[r2SCAN] La2Bi7O14 [P1]: magnetic moment = 0.00 μB/atom
[r²SCAN+rVV10] Ag5In2Cl12 [C2/m]: magnetic moment = 0.00 μB/atom